[PBEsol] GeSi5 (space group Imm2, #44): lowest optical phonon at the zone centre (negative if imaginary) = 112.0 cm⁻¹
[PBEsol] ScCu2InO4 (space group P-3m1, #164), biaxially strained by +1% in the (0001) plane: lowest optical phonon at the zone centre (negative if imaginary) = 42.92 cm⁻¹